Relaxed structures from a DFT study of interstitial Mn in GaAlAs2 (P-4m2)

They can include metastable forms and reference structures, such as a clean host or a free molecule. Learned potentials proposed many of the starting structures, and made any amorphous part.

A periodic cell (Al12As24Ga12Mn, charge +3, atomic moments summing to 2.2 μB), relaxed in r2SCAN with forces of up to 0.23 eV/Å left:
49
Lattice="-4.0142 -8.0284 -5.6691 4.0142 -8.0284 5.6691 -8.0284 4.0142 5.6691" pbc="T T T"
Al -6.081 -6.045 -2.808
Al -2 -6.038 -2.756
As -2.023 -12.063 -1.443
As -6.005 -8.058 -1.437
As -2.006 -8.066 -1.412
As -5.983 -4.022 -1.439
As -2.006 -4.021 -1.403
Ga -0.063 -11.966 -0.023
Ga -4.015 -8.043 -0.014
Ga -0.007 -8.035 -0.004
Ga -7.954 -4.117 -0.026
Ga -4.004 -4.044 0.01
Ga -0.08 -0.117 -0.012
As -0.001 -14.073 1.421
As -4 -10.059 1.397
As -0.002 -10.035 1.44
As -8.037 -6.081 1.416
As -3.995 -6.058 1.419
As 0.002 -6.042 1.418
As -0.002 -2.057 1.439
As -8.011 -2.046 1.427
As -4.011 -2.029 1.406
Al -6.026 -10.045 2.717
Al 2.001 -10.065 2.84
Al -2.018 -10.044 2.821
Al -10.034 -6.031 2.827
Al -6.012 -5.963 2.754
Al -1.995 -6.029 2.826
Al -2.02 -2.032 2.825
Al -5.958 -2.033 2.858
As -6.021 -12.081 4.235
As -6.006 -8.017 4.241
As -1.989 -8.046 4.23
As 1.984 -8.041 4.227
As -2.009 -4.031 4.236
As -6.03 -0.015 4.249
As -6.033 -4.045 4.263
Mn -6.044 -10.056 5.621
Ga -4.001 -4.025 5.641
Ga -0.011 -4.028 5.637
Ga -4.001 -0.031 5.628
Ga -0.004 -8.055 5.664
Ga -3.936 -7.986 5.664
Ga -8.026 -0.03 5.665
As -4.034 -6.011 7.095
As 0.01 -6.028 7.063
As -4.039 -2.026 7.063
Al -2.002 -6.113 8.424
Al -6.024 -2.023 8.483

A periodic cell (Al12As24Ga12Mn, charge +3, atomic moments summing to 3.8 μB), relaxed in r2SCAN:
49
Lattice="-4.0142 -8.0284 -5.6691 4.0142 -8.0284 5.6691 -8.0284 4.0142 5.6691" pbc="T T T"
Al -6.091 -6.053 -2.798
Al -2.003 -6.041 -2.738
As -2.022 -12.064 -1.447
As -6.014 -8.063 -1.424
As -2.002 -8.07 -1.405
As -5.992 -4.026 -1.437
As -2.003 -4.014 -1.399
Ga -0.069 -11.976 -0.015
Ga -4.013 -8.044 -0.015
Ga -0.001 -8.036 -0.003
Ga -7.956 -4.108 -0.018
Ga -4.007 -4.041 0.002
Ga -0.066 -0.104 -0.009
As -3.993 -10.06 1.391
As 0.003 -10.031 1.439
As -8.041 -6.072 1.417
As -3.996 -6.051 1.413
As 0.001 -6.039 1.418
As -0.003 -2.051 1.442
As -8.006 -2.031 1.447
As -4.011 -2.029 1.408
As -0.025 -14.065 1.457
Al -6.021 -10.055 2.703
Al -2.014 -10.051 2.816
Al 2.007 -10.062 2.834
Al -10.035 -6.033 2.827
Al -6.013 -5.958 2.75
Al -1.997 -6.031 2.819
Al -2.018 -2.033 2.826
Al -5.952 -2.031 2.869
As -6.018 -12.101 4.209
As -6.02 -8.006 4.207
As -1.984 -8.048 4.225
As 1.992 -8.044 4.23
As -2.009 -4.035 4.236
As -6.029 -4.043 4.26
As -6.029 -0.015 4.252
Mn -6.046 -10.052 5.629
Ga -3.94 -7.982 5.648
Ga -4 -4.027 5.639
Ga -0.007 -4.032 5.633
Ga -4.007 -0.03 5.634
Ga 0.003 -8.057 5.657
Ga -8.025 -0.026 5.667
As -4.03 -6.017 7.088
As 0.008 -6.035 7.06
As -4.041 -2.028 7.064
Al -2.001 -6.121 8.42
Al -6.026 -2.026 8.482

A periodic cell (Al12As24Ga12Mn, charge +1, atomic moments summing to 3.8 μB), relaxed in r2SCAN with forces of up to 0.11 eV/Å left:
49
Lattice="-4.0142 -8.0284 -5.6691 4.0142 -8.0284 5.6691 -8.0284 4.0142 5.6691" pbc="T T T"
Al -2.01 -10.049 -2.839
Al -6.074 -6.045 -2.797
Al -2.004 -6.04 -2.757
As -2.023 -12.06 -1.441
As -6.018 -8.059 -1.433
As -2.008 -8.064 -1.414
As -6.022 -4.025 -1.43
As -2.008 -4.015 -1.413
Ga -0.04 -12.005 -0.015
Ga -4.016 -8.05 -0.001
Ga 0 -8.04 0.003
Ga -8.023 -4.107 -0.011
Ga -4.018 -4.035 -0.003
Ga 0.002 -4.034 0.003
As -0.021 -14.055 1.435
As -4.03 -10.055 1.412
As -0.004 -10.038 1.429
As -8.043 -6.07 1.411
As -4.004 -6.043 1.403
As -0.001 -6.036 1.411
As -7.993 -2.001 1.443
As -4.006 -2.026 1.402
As 0.004 -2.028 1.415
Al -6.062 -10.071 2.78
Al -2.026 -10.055 2.822
Al -6.016 -5.999 2.774
Al -2.003 -6.035 2.822
Al -2.006 -2.029 2.821
Al -5.959 -2.049 2.865
As -6.016 -12.134 4.151
As -6.008 -8.004 4.205
As -1.991 -8.046 4.22
As 2.007 -8.042 4.223
As -6.024 -4.057 4.248
As -2.007 -4.032 4.228
As -6.029 -0.038 4.237
Ga -4.016 -0.027 5.645
Ga -8.041 3.961 5.644
Mn -5.949 -10.084 5.666
Ga 0.009 -8.053 5.655
Ga -3.962 -7.964 5.657
Ga -4.001 -4.021 5.654
Ga -0.012 -4.023 5.657
As -4.022 -6.011 7.082
As 0.015 -6.042 7.056
As -4.044 -2.021 7.061
Al -1.993 -6.126 8.433
Al -6.021 -6.042 8.502
Al -6.028 -2.021 8.49

A periodic cell (Al12As24Ga12Mn, charge -1, atomic moments summing to 3.3 μB), relaxed in r2SCAN with forces of up to 0.21 eV/Å left:
49
Lattice="-4.0142 -8.0284 -5.6691 4.0142 -8.0284 5.6691 -8.0284 4.0142 5.6691" pbc="T T T"
Al -6.046 -6.007 -2.822
Al -2.015 -5.89 -2.769
As -1.972 -7.963 -1.462
As -2.022 -11.999 -1.418
As -6.01 -8.022 -1.441
As -6.042 -4.006 -1.397
As -2.026 -3.929 -1.356
Ga -4.032 -12.023 0.01
Ga -0.039 -11.954 0.03
Ga -3.964 -7.986 -0.031
Ga 0.014 -7.99 0.021
Ga -11.956 -4.114 0.047
Ga -8.038 -4.119 0.027
Ga -4.048 -3.989 0.036
Ga -0.008 -4.012 0.028
As -3.991 -9.985 1.37
As 0.001 -9.978 1.443
As -8.018 -6.093 1.431
As -4.012 -6.005 1.422
As 0.014 -5.997 1.438
As -4.038 -1.993 1.437
As -0.019 -13.904 1.468
As -0.026 -2.068 1.472
As -8.03 -1.846 1.495
Al -6.025 -10.027 2.712
Al -2.022 -10.035 2.841
Al -10.032 -5.984 2.828
Al -6.013 -6.043 2.843
Al -2.002 -6.003 2.835
Al 2.019 -9.987 2.853
Al 2.027 -5.997 2.863
Al -6.024 -2.031 2.865
Al -2.033 -2.027 2.855
As -5.989 -12.096 3.898
As -1.995 -8.018 4.23
As -6.026 -4.035 4.241
As -6.043 -0.001 4.241
As -6.04 -8.089 4.253
As 2.072 -8.004 4.277
As -2.033 -4.016 4.27
Ga -4.019 -0.003 5.633
Ga -4.001 -7.971 5.656
Ga 0.042 -8.037 5.65
Ga -4.032 -3.994 5.695
Mn -5.965 -10.717 5.839
As 0.014 -6.033 7.044
As -4.051 -5.999 7.055
As -4.049 -1.974 7.051
Al -2.016 -6.122 8.397

A periodic cell (Al12As24Ga12Mn, charge -3), relaxed in r2SCAN with forces of up to 0.18 eV/Å left:
49
Lattice="-4.0142 -8.0284 -5.6691 4.0142 -8.0284 5.6691 -8.0284 4.0142 5.6691" pbc="T T T"
As -4.242 -6.31 -3.981
Al -2.016 -10.074 -2.81
Al -6.178 -5.889 -2.721
As -1.984 -8.019 -1.465
As -2.029 -4.068 -1.475
As -1.95 -12.085 -1.386
As -6.056 -7.978 -1.404
As -6.132 -3.916 -1.297
Ga -3.985 -12.026 0
Ga -0.015 -8.123 0.015
Ga -8.044 -7.993 0.029
Ga -3.982 -8.001 -0.02
Ga -0.024 -4.05 -0.021
Ga -4.016 -3.984 -0.029
Ga -8.195 -3.865 0.175
As -0.001 -10.188 1.366
As -4.005 -10.006 1.399
As 0.027 -6.062 1.39
As -8.041 -5.983 1.448
As -4.017 -5.997 1.421
As -3.995 -1.985 1.411
As 0.026 -2.032 1.37
As -8.044 -1.763 1.423
Al -10.121 -2.039 2.692
Al 1.975 -10.083 2.802
Al -1.983 -10.048 2.816
Al -1.974 -5.981 2.8
Al -6.042 -2.014 2.8
Al -1.971 -1.936 2.803
Al -5.997 -10 2.857
Al -6.028 -6.055 2.862
Al 2.021 -6.048 2.858
As -5.874 -12.047 4.079
As 2.085 -8.089 4.222
As -5.853 -8.026 4.242
As -1.868 -7.996 4.171
As -6.026 -4.016 4.238
As -1.987 -3.964 4.22
As -6.025 -0.011 4.238
Ga -7.899 -12.049 5.608
Ga -3.842 -7.88 5.6
Ga 0.105 -8.008 5.66
Ga -3.994 -3.938 5.666
Mn -6.315 -10.192 5.796
Ga -7.933 -8.377 5.758
As -0.067 -6.01 7.084
As -4.027 -5.942 7.072
As -4.003 -1.96 7.11
Al -2.064 -6.029 8.512

A periodic cell (Al12As24Ga12Mn, charge -3, atomic moments summing to 2.5 μB), relaxed in r2SCAN with forces of up to 0.14 eV/Å left:
49
Lattice="-4.0142 -8.0284 -5.6691 4.0142 -8.0284 5.6691 -8.0284 4.0142 5.6691" pbc="T T T"
Ga -4.004 -8.087 -5.566
As -4.181 -6.034 -3.933
Al -1.996 -10.055 -2.803
Al -2.08 -6.112 -2.799
Al -6.173 -6.02 -2.701
As -1.934 -4.01 -1.493
As -1.974 -12.059 -1.388
As -6.063 -8.056 -1.367
As -1.996 -8.071 -1.377
As -6.048 -3.967 -1.388
Ga -3.946 -3.964 -0.117
Ga -3.995 -12.008 0.044
Ga -8.03 -8.051 0.077
Ga -4.006 -8.054 0.06
Ga 0.019 -8.13 0.055
Ga -8.038 -4.022 0.058
As 0.018 -10.212 1.347
As -3.943 -5.924 1.307
As -8.151 -1.879 1.313
As 0.025 -6.052 1.405
As -8.017 -6.004 1.446
As -4.047 -2.003 1.389
As -4.111 -10.041 1.504
As -0.008 -2.085 1.457
Al -5.909 -5.779 2.705
Al -1.995 -10.066 2.763
Al -1.988 -5.985 2.797
Al -6.099 -1.967 2.781
Al -2.039 -1.999 2.836
Al 2.002 -6.039 2.882
Al -6.104 -9.939 3.095
As -5.801 -7.713 4.047
As -1.923 -8.02 4.144
As -5.881 -12.149 4.152
As 2.045 -8.081 4.248
As -2.002 -3.997 4.247
As -6.03 -3.91 4.237
As -6.006 -0.005 4.239
Ga -7.805 -8.299 5.484
Ga 0.044 -8.028 5.637
Ga -3.916 -7.881 5.577
Ga -3.999 -3.923 5.685
Ga -8.014 -0.031 5.668
Mn -6.413 -10.34 5.751
As -0.032 -6.036 7.067
As -4.01 -5.94 7.057
As -4.006 -1.983 7.18
Al -6.029 -6.027 8.446
Al -2.03 -6.065 8.479

A periodic cell (Al12As24Ga12Mn, charge +5), relaxed in r2SCAN with forces of up to 0.10 eV/Å left:
49
Lattice="-4.0142 -8.0284 -5.6691 4.0142 -8.0284 5.6691 -8.0284 4.0142 5.6691" pbc="T T T"
Mn -4.086 -7.987 -2.89
Al -6.127 -5.927 -2.836
As -2.141 -8.064 -1.484
As -2.058 -12.085 -1.402
As -5.951 -8.018 -1.441
As -6.024 -3.997 -1.383
As -2.046 -3.991 -1.379
Ga -8.036 -4.009 -0.001
Ga -4.041 -4.04 0.033
Ga -3.999 -8.061 0.188
As -7.987 -6.011 1.403
As -8.011 -2.02 1.41
As -4.059 -2.007 1.402
As 0.006 -14.078 1.459
As -4.033 -10.095 1.468
As -0.046 -10.055 1.487
As -4.031 -6.012 1.465
As -0.036 -6.011 1.466
As -0.012 -1.943 1.473
Al -6.047 -10.031 2.849
Al -9.953 -6.116 2.824
Al -2.124 -2.08 2.834
Al -6.037 -2.019 2.846
Al -9.953 -1.938 2.845
Al -2.047 -10.023 2.885
Al -6.035 -6.055 2.875
Al -2.038 -6.036 2.87
As -6.002 -12.043 4.244
As -6.029 -4.023 4.233
As -6.005 0.025 4.214
As -6.009 -8.06 4.282
As -2.038 -8.027 4.276
As 1.954 -8.031 4.255
As -2.026 -4.023 4.277
Ga -8.047 -7.877 5.555
Ga -8.018 -0.155 5.563
Ga -4.018 -8.016 5.702
Ga -0.043 -8.035 5.67
Ga -4.035 -4.034 5.683
Ga -0.038 -4.025 5.687
Ga -7.865 -4.022 5.786
Ga -4.145 -0.022 5.77
As -4.031 -6.019 7.094
As -0.037 -6.038 7.071
As -4.007 -2.039 7.092
Al -6.005 -6.02 8.5
Al -2.033 -6 8.479
Al -6.011 -2.021 8.491
Ga -4.021 -4.044 11.183

A periodic cell (Al12As24Ga12Mn, charge +5, atomic moments summing to 3.8 μB), relaxed in r2SCAN:
49
Lattice="-4.0142 -8.0284 -5.6691 4.0142 -8.0284 5.6691 -8.0284 4.0142 5.6691" pbc="T T T"
Mn -4.051 -8.033 -2.844
Al -6.106 -5.945 -2.815
As -2.037 -12.08 -1.401
As -6.064 -8.033 -1.37
As -1.986 -8.039 -1.382
As -6.041 -3.987 -1.369
As -2.055 -3.985 -1.387
Ga -8.051 -4.001 0.011
Ga -4.045 -4.021 0.018
Ga -4.024 -8.045 0.092
As -0.015 -13.999 1.428
As -8.012 -6.018 1.426
As -0.015 -6.036 1.448
As -0.007 -2.051 1.41
As -8.027 -2.001 1.437
As -4.043 -2 1.427
As -4.024 -10.068 1.453
As -0.023 -10.04 1.464
As -4.019 -6.02 1.45
Al -6.042 -10.039 2.83
Al 2.003 -10.025 2.829
Al -9.993 -6.094 2.83
Al -6.024 -6.045 2.838
Al -2.021 -6.048 2.838
Al -2.087 -2.086 2.836
Al -6.035 -2.02 2.833
Al -9.993 -1.945 2.844
Al -2.03 -10.025 2.851
As -6.018 -4.031 4.245
As -6.035 0.007 4.241
As -6.011 -12.038 4.265
As -6.01 -8.047 4.272
As -2.02 -8.031 4.284
As 1.974 -8.028 4.267
As -2.018 -4.05 4.273
Ga -8.04 -7.911 5.589
Ga -8.052 -0.128 5.587
Ga -4.014 -8.021 5.673
Ga -0.021 -8.023 5.668
Ga -7.934 -4.03 5.718
Ga -4.03 -4.044 5.654
Ga -0.028 -4.023 5.663
Ga -4.141 -0.022 5.738
As -4.032 -6.024 7.109
As -0.028 -6.02 7.104
As -4.017 -2.044 7.097
Al -2.037 -6.005 8.494
Al -6.023 -2.027 8.488
Ga -4.029 -4.005 11.247

A periodic cell (Al12As24Ga12Mn, charge -2, atomic moments summing to 2.2 μB), relaxed in r2SCAN with forces of up to 0.16 eV/Å left:
49
Lattice="-4.0142 -8.0284 -5.6691 4.0142 -8.0284 5.6691 -8.0284 4.0142 5.6691" pbc="T T T"
Al -2.026 -10.006 -2.833
Al -2.033 -6.049 -2.792
Al -6.137 -6.03 -2.739
As -2.022 -12.028 -1.452
As -6.04 -8.056 -1.382
As -1.985 -8.036 -1.39
As -5.994 -3.999 -1.391
As -1.955 -4.004 -1.422
Ga -0.003 -15.984 -0.004
Ga -4.007 -12.036 -0.001
Ga -3.994 -8.044 0.037
Ga 0.019 -8.047 0.048
Ga -7.968 -4.03 0.044
Ga -3.963 -4.018 -0.009
As -4.035 -10.061 1.434
As 0.012 -10.112 1.368
As -8.032 -6.031 1.446
As -4.008 -6.013 1.419
As 0.024 -6 1.413
As -4.027 -2.017 1.417
As 0.001 -1.96 1.401
As -8.095 -1.946 1.371
As -0.104 -13.998 1.689
Al -1.983 -10.071 2.792
Al 1.988 -10.051 2.814
Al -6.015 -6.003 2.834
Al -1.982 -6.021 2.81
Al -6.054 -2.001 2.816
Al -2.004 -2.003 2.825
Al -6.033 -10.045 2.89
Al 2.02 -6.034 2.857
As -5.865 -12.112 4.2
As 2.015 -8.063 4.224
As -5.835 -7.977 4.191
As -1.912 -8.046 4.173
As -6.037 -3.998 4.232
As -2.006 -4.017 4.226
As -6.015 0.002 4.23
Mn -6.504 -10.103 5.57
Ga -8.007 -8.13 5.603
Ga -3.871 -7.937 5.648
Ga 0.045 -8.046 5.658
Ga -4.013 -3.971 5.655
Ga -7.999 0.034 5.69
Ga -4.025 -0.02 5.702
As -4.024 -5.958 7.095
As -0.023 -6.031 7.07
As -4.013 -2.01 7.111
Al -2.025 -6.03 8.487

A periodic cell (Al12As24Ga12Mn, charge -2, atomic moments summing to 2.9 μB), relaxed in r2SCAN:
49
Lattice="-4.0142 -8.0284 -5.6691 4.0142 -8.0284 5.6691 -8.0284 4.0142 5.6691" pbc="T T T"
Al -2.019 -10.068 -2.811
Al -6.008 -6.029 -2.839
Al -2.011 -5.996 -2.823
As -2.029 -12.059 -1.402
As -5.985 -8.037 -1.438
As -1.989 -8.024 -1.435
As -5.991 -4.014 -1.437
As -2.012 -4.008 -1.404
Ga 0 -12.032 0.011
Ga -7.998 -8.033 -0.008
Ga -3.96 -8.028 0.02
Ga -7.964 -4.006 -0.019
Ga -4.008 -4.013 0.038
Mn -10.013 -4.029 1.323
As -0.01 -14.002 1.427
As -4.031 -10.045 1.425
As 0.005 -10.028 1.418
As -8.055 -6.074 1.43
As -4.033 -6.014 1.443
As 0.005 -6.014 1.421
As -0.019 -2.057 1.434
As -4.025 -2.01 1.437
As -8.042 -1.948 1.421
Al -6.03 -10.051 2.827
Al -2.006 -10.031 2.816
Al -6.054 -6.023 2.834
Al -2 -6.011 2.826
Al -6.046 -1.999 2.834
Al -1.997 -2.023 2.842
As -6.018 -12.049 4.184
As -6.028 -8.036 4.232
As -1.99 -8.025 4.221
As 2.009 -8.034 4.222
As -6.027 -4.011 4.234
As -6.012 0.005 4.236
As -2.021 -4.021 4.262
Ga -4.001 -8.019 5.655
Ga 0.021 -8.039 5.675
Ga 3.99 -8.03 5.657
Ga -8.014 -4.006 5.686
Ga -4.031 -4.018 5.69
Ga -0.021 -4.035 5.704
Ga -8.012 -0.003 5.681
As -4.027 -6.025 7.078
As -0.006 -6.046 7.1
As -4.023 -2.012 7.079
Al -6.017 -6.034 8.5
Al -2.014 -6.02 8.489
Al -6.015 -2.002 8.498

A periodic cell (Al12As24Ga12Mn, charge +2, atomic moments summing to 4.4 μB), relaxed in r2SCAN:
49
Lattice="-4.0142 -8.0284 -5.6691 4.0142 -8.0284 5.6691 -8.0284 4.0142 5.6691" pbc="T T T"
Al -6.096 -6.052 -2.789
Al -2.006 -6.042 -2.737
As -2.027 -12.066 -1.455
As -6.015 -8.061 -1.429
As -2.003 -8.07 -1.412
As -5.991 -4.026 -1.442
As -2.007 -4.015 -1.409
Ga -0.073 -11.986 -0.01
Ga -4.015 -8.044 -0.008
Ga -0.003 -8.037 0.004
Ga -7.956 -4.101 -0.011
Ga -4.008 -4.044 0.011
Ga 0 -4.04 0.003
Ga -0.068 -0.098 -0.005
As -0.037 -14.068 1.447
As -3.99 -10.06 1.385
As 0.003 -10.035 1.429
As -8.04 -6.07 1.412
As -3.999 -6.051 1.411
As 0.002 -6.039 1.411
As -0.002 -2.05 1.433
As -7.995 -2.03 1.444
As -4.009 -2.029 1.404
Al -6.018 -10.053 2.71
Al -2.012 -10.053 2.82
Al 2.005 -10.061 2.836
Al -10.037 -6.034 2.83
Al -6.014 -5.962 2.764
Al -1.996 -6.032 2.823
Al -2.016 -2.03 2.83
Al -5.945 -2.03 2.881
As -6.018 -12.094 4.198
As -6.021 -8.01 4.195
As -1.981 -8.048 4.215
As 1.99 -8.044 4.222
As -2.007 -4.035 4.226
As -6.029 -0.014 4.245
As -6.027 -4.041 4.256
Mn -6.039 -10.048 5.648
Ga -3.997 -4.028 5.645
Ga -0.01 -4.032 5.641
Ga -4.009 -0.03 5.642
Ga 0.002 -8.056 5.665
Ga -3.937 -7.988 5.651
As -4.029 -6.02 7.081
As 0.006 -6.036 7.057
As -4.038 -2.029 7.059
Al -2.003 -6.112 8.433
Al -6.025 -2.027 8.484

A periodic cell (Al12As24Ga12Mn, charge +4, atomic moments summing to 1.4 μB), relaxed in r2SCAN:
49
Lattice="-4.0142 -8.0284 -5.6691 4.0142 -8.0284 5.6691 -8.0284 4.0142 5.6691" pbc="T T T"
Mn -4.081 -8.032 -2.879
Al -6.121 -5.954 -2.831
As -2.035 -12.081 -1.397
As -6.001 -8.034 -1.399
As -2.07 -8.04 -1.427
As -6.037 -4.006 -1.382
As -2.052 -3.983 -1.391
Ga -8.046 -4.004 0.014
Ga -4.044 -4.041 0.027
Ga -4.019 -8.043 0.151
As -7.999 -6.017 1.417
As -8.021 -2.005 1.425
As -4.048 -2.004 1.405
As 0.005 -2.018 1.437
As -0.003 -14.036 1.455
As -4.024 -10.077 1.461
As -0.031 -10.039 1.474
As -4.021 -6.014 1.467
As -0.023 -6.032 1.457
Al -6.041 -10.032 2.847
Al -9.972 -6.102 2.833
Al -2.099 -2.083 2.827
Al -6.032 -2.027 2.833
Al -9.974 -1.943 2.844
Al -2.036 -10.029 2.873
Al -6.026 -6.045 2.863
Al -2.025 -6.04 2.865
As -6.03 -4.025 4.239
As -6.026 0.012 4.223
As -6.014 -12.044 4.256
As -6.006 -8.053 4.277
As -2.025 -8.033 4.272
As 1.968 -8.027 4.256
As -2.022 -4.033 4.265
Ga -8.033 -7.888 5.587
Ga -8.041 -0.148 5.579
Ga -4.008 -8.017 5.692
Ga -0.031 -8.025 5.673
Ga -7.944 -4.026 5.718
Ga -4.033 -4.036 5.669
Ga -0.033 -4.009 5.675
Ga -4.138 -0.022 5.75
As -4.032 -6.019 7.094
As -0.037 -6.022 7.079
As -4.007 -2.041 7.09
Al -6.013 -6.011 8.5
Al -2.038 -6.004 8.488
Al -6.013 -2.017 8.493
Ga -4.031 -4.011 11.23

A periodic cell (Al12As24Ga12Mn, charge +4, atomic moments summing to 4.4 μB), relaxed in r2SCAN:
49
Lattice="-4.0142 -8.0284 -5.6691 4.0142 -8.0284 5.6691 -8.0284 4.0142 5.6691" pbc="T T T"
Al -6.091 -6.054 -2.806
Al -2.002 -6.04 -2.748
As -2.024 -12.06 -1.435
As -6.015 -8.063 -1.416
As -2.001 -8.068 -1.398
As -5.994 -4.029 -1.434
As -2 -4.014 -1.396
Ga -0.067 -11.976 -0.016
Ga -4.012 -8.051 -0.025
Ga -7.959 -4.109 -0.027
Ga -4.006 -4.043 -0.015
Ga -0.066 -0.099 -0.014
As -3.993 -10.059 1.401
As 0.001 -10.027 1.444
As -8.042 -6.071 1.419
As -4 -6.048 1.416
As 0.002 -6.038 1.426
As -0.001 -2.052 1.443
As -4.012 -2.034 1.411
As -0.03 -14.063 1.46
As -7.998 -2.033 1.451
Al -6.021 -10.056 2.712
Al -2.013 -10.048 2.813
Al -10.035 -6.036 2.817
Al -6.015 -5.964 2.753
Al -1.999 -6.033 2.809
Al -2.016 -2.033 2.811
Al -5.951 -2.03 2.866
As -6.023 -12.105 4.21
As -6.025 -8.006 4.211
As -1.985 -8.044 4.235
As 1.991 -8.046 4.237
As -2.01 -4.032 4.245
As -6.028 -4.039 4.263
As -6.027 -0.017 4.256
Mn -6.034 -10.058 5.647
Ga -3.946 -7.98 5.645
Ga -4.002 -4.024 5.631
Ga -0.007 -4.032 5.629
Ga -4.007 -0.032 5.629
Ga 0.005 -8.056 5.651
Ga -8.026 -4.022 5.656
Ga -8.021 -0.028 5.657
As -4.031 -6.014 7.09
As 0.004 -6.038 7.067
As -4.038 -2.027 7.073
Al -2.005 -6.119 8.421
Al -6.021 -6.043 8.493
Al -6.022 -2.026 8.478

A periodic cell (Al12As24Ga12Mn, charge +2, atomic moments summing to 4.4 μB), relaxed in r2SCAN:
49
Lattice="-4.0142 -8.0284 -5.6691 4.0142 -8.0284 5.6691 -8.0284 4.0142 5.6691" pbc="T T T"
Al -6.024 -6.002 -2.83
As -1.954 -12.036 -1.399
As -6.022 -8.002 -1.422
As -2.026 -8.004 -1.426
As -6.014 -4.006 -1.431
As -2.025 -4.012 -1.447
Ga -8.025 -8.013 -0.01
Ga -4.025 -8.021 0
Ga -8.011 -4.003 -0.006
Ga -4.017 -4.008 -0.014
Ga -4.015 -12.035 0.081
As 0.001 -14.048 1.434
As -4.004 -10.01 1.422
As 0.003 -10.026 1.438
As 0.003 -6.057 1.38
As -8.004 -6.012 1.397
As -4.026 -6.011 1.395
As -8.024 -2.004 1.404
As -4.026 -2.002 1.391
As 0.001 -1.95 1.379
Al -6.005 -10.036 2.833
Al -2.009 -10.035 2.842
Al -2.065 -6.072 2.827
Al -9.97 -5.964 2.822
Al -6.015 -6.022 2.82
Mn 0 -3.996 2.817
Al -10.012 -1.999 2.816
Al -6.023 -1.988 2.806
Al -2.066 -1.937 2.822
As -5.993 -12.04 4.229
As -6.001 -8.024 4.223
As -2.004 -8.035 4.248
As 1.995 -8.041 4.24
As -6.019 -4 4.205
As -5.996 0.007 4.22
As -2.056 -4.004 4.263
Ga -8.012 -11.933 5.579
Ga -8.026 -4.108 5.587
Ga -8.023 0.008 5.561
Ga -7.91 -8.022 5.732
Ga -4.01 -8.035 5.659
Ga -0.005 -8.018 5.666
Ga -4.117 -4.013 5.732
As -4.001 -6.034 7.079
As 0.006 -6.031 7.092
As -3.987 -1.987 7.077
Al -5.998 -6.021 8.491
Al -2.003 -6.011 8.493
Al -5.964 -2.053 8.494

A periodic cell (Al12As24Ga12Mn, charge +1, atomic moments summing to 3.7 μB), relaxed in r2SCAN with forces of up to 0.12 eV/Å left:
49
Lattice="-4.0142 -8.0284 -5.6691 4.0142 -8.0284 5.6691 -8.0284 4.0142 5.6691" pbc="T T T"
Al -2.048 -10.033 -2.874
Al -2.033 -6.049 -2.831
Al -6.053 -5.922 -2.74
As -2.073 -12.086 -1.445
As -2.042 -8.052 -1.435
As -6.022 -7.974 -1.431
As -2.048 -4.039 -1.435
As -6.012 -3.932 -1.37
Ga -8.031 -7.977 -0.033
Ga -0.023 -8.023 -0.023
Ga -4.028 -7.944 0.007
Ga -8.036 -3.998 0.015
Ga -4.017 -3.975 0.03
Ga -0.035 -4.031 -0.016
Ga -4.109 -11.904 0.051
As -0.068 -14.034 1.387
As -0.053 -10.03 1.395
As -4.018 -9.924 1.435
As -8.048 -6.009 1.423
As -4.024 -5.968 1.442
As -0.035 -6.026 1.404
As -8.069 -1.991 1.415
As -4.038 -1.983 1.443
As -0.041 -2.018 1.396
Al -6.032 -10.006 2.82
Al -2.022 -9.994 2.849
Al -6.041 -5.999 2.836
Al -2.014 -5.984 2.849
Al -6.063 -1.992 2.832
Al -2.027 -1.951 2.835
As 2.146 -8.097 4.043
As -5.992 -12.014 4.226
As -6.036 -8.014 4.23
As -2.025 -7.993 4.248
As -6.05 -3.995 4.236
As -2.033 -3.964 4.236
As -6.052 0.002 4.25
Ga -8.044 -7.987 5.623
Mn 1.671 -6.319 5.634
Ga -7.97 3.971 5.615
Ga -4.032 -8.028 5.654
Ga -0.052 -8.045 5.686
Ga -4.045 -3.987 5.652
As -4.048 -6.017 7.046
As -3.976 -1.958 7.023
As -0.087 -5.809 7.257
Al -6.063 -6.125 8.417
Al -5.989 -2.03 8.362
Al -2.133 -6.023 8.551

A periodic cell (Al12As24Ga12Mn, charge +1, atomic moments summing to 3.7 μB), relaxed in r2SCAN with forces of up to 0.33 eV/Å left:
49
Lattice="-4.0142 -8.0284 -5.6691 4.0142 -8.0284 5.6691 -8.0284 4.0142 5.6691" pbc="T T T"
Al -2.044 -6.051 -2.875
Al -6.044 -6.015 -2.834
As -1.915 -12.175 -1.632
As -2.075 -8.101 -1.453
As -6.056 -8.032 -1.438
As -2.043 -4.074 -1.441
As -6.032 -4.008 -1.428
Mn -2.293 -10.282 -0.019
Ga -0.025 -4.053 -0.034
Ga -8.038 -4.018 -0.022
Ga -4.03 -3.978 0.003
Ga -0.027 -0.056 -0.026
Ga -4.134 -7.935 0.061
As -0.038 -14.11 1.399
As -0.059 -10.086 1.406
As -0.049 -6.064 1.378
As -7.997 -6.027 1.367
As -4.014 -5.956 1.433
As -0.037 -2.056 1.387
As -8.051 -2.042 1.422
As -4.025 -1.995 1.43
As -4.113 -9.87 1.593
Al -10.019 -6.102 2.689
Al 1.997 -10.097 2.84
Al -6.03 -6.03 2.822
Al -2.011 -6.025 2.844
Al -6.039 -2.023 2.83
Al -2.014 -2.021 2.835
Al -6.15 -10.071 2.883
Al -2.049 -9.98 2.953
As -6.047 -12.077 4.243
As 1.967 -8.095 4.234
As -6.007 -8.042 4.228
As -6.028 -4.037 4.23
As -2.001 -4.022 4.242
As -6.048 -0.018 4.225
As -2.008 -7.988 4.302
Ga -7.99 -8.135 5.608
Ga -8.034 -4.034 5.626
Ga -4.049 -0.019 5.649
Ga -4.033 -8.055 5.689
Ga -0.007 -8.023 5.698
Ga -4.008 -4.053 5.653
Ga 0.001 -4.051 5.663
As -4.048 -2.045 7.042
As -4.047 -6.046 7.084
As -0.009 -6.02 7.096
Al -6.063 -2.161 8.404
Al -2.032 -6.039 8.491
